Calculated properties

We ran DFT (r2SCAN) on an O atom (bonded to 1 In, 1 Ga and 2 Zn; 4.00 Å from the defect) at interstitial H (charge -1; as a hydroxyl; nearest metals Zn at 2.5 Å, Ga at 2.6 Å, Zn at 2.6 Å, Ga at 2.8 Å and In at 2.8 Å) in amorphous InGaZnO₄ quenched at 270 K/ps (remark: not checked against measurements; a learned potential made the glass; it may ionize in a larger cell; metals trap two of the electrons, and in HSE06 such forms are almost never as stable as charge +1; without the cell's charged background, about 0.2 eV higher per unit of positive charge; with the core hole its sign may differ) and found that its initial-state O 1s binding-energy shift (relative to its element's mean in the defect-free film) is 0.15 eV and its initial-state O 1s binding-energy shift (relative to the same atom without the defect) is 0.26 eV.